F-covered AlN(0001) (3 F per 4 topmost Al), surface Al atom (bonded to F and 3 N; 1.8 Å below the adsorbate-free surface's top heavy atom) beside reacted ZnEt2 (split into C2H5Zn (on F) and C2H5 (on Al)), adsorbate coverage of 1.00 per nm²
functional: HSE06 ΔSCF on r2SCAN+rVV10 geometries
remark: its lab check passed, but had no case like this; the slab has an unscreened polarization field; the slab's own field lowers the top's lines by roughly 0.55 eV against the substrate's; other products may be lower
Al 2p3/2 chemical shift referenced to the substrate's own Al 2p3/2 line: -0.01 eV

Cl-terminated Si(100)-(2×1) (one Cl per dimer atom), Al atom (in AlCl2; bonded to 2 Cl, and to Cl of the surface) of reacted AlMeCl2 (split into AlCl3 (with Cl from the slab, with no bond to the surface) and CH3 (on Si)), adsorbate coverage of 0.85 per nm²
functional: r2SCAN ΔSCF on r2SCAN+rVV10 geometries
remark: not checked against measurements; other products may be lower
core-level Al 2p3/2 binding-energy shift (relative to Al bonded to C and 2 Cl in gaseous AlMeCl2): -0.45 eV
initial-state part of the Al 2p3/2 shift (relative to Al bonded to C and 2 Cl in gaseous AlMeCl2): 0.96 eV
final-state (screening) part of the Al 2p3/2 shift (relative to Al bonded to C and 2 Cl in gaseous AlMeCl2): -1.41 eV

clean α-Al2O3(0001), surface Al atom (bonded to 3 O, and to N of the adsorbate; 0.3 Å above the adsorbate-free surface's top heavy atom) beside intact adsorbed HNEt2, adsorbate coverage of 0.73 per nm²
functional: r2SCAN ΔSCF on r2SCAN+rVV10 geometries
Al 2p3/2 chemical shift referenced to the substrate's own Al 2p3/2 line: -0.51 eV
initial-state component of the Al 2p3/2 binding energy shift with respect to the substrate line: -0.82 eV
ΔBE_final(Al 2p3/2) vs. substrate peak: 0.31 eV

ZnO(10-10) (wurtzite, clean surface), Al atom (in C4H10AlO; bonded to O and C, and to 2 O of the surface) of the adsorbed product of the step AlMe2(OiPr) → AlMe(OiPr)* + Me*, adsorbate coverage of 0.75 per nm²
functional: PBEsol ΔSCF on r2SCAN+rVV10 geometries
remark: not checked against measurements; the product may have lower forms
Al 2p3/2 binding energy shift vs. gaseous dimethylaluminum isopropoxide (reference Al bonded to O and 2 C): -0.59 eV